At the DFT (PBEsol) level, rhombohedral NaIrS2 [#166] shows a directionally averaged hole effective mass (harmonic mean) of 0.921 m_e.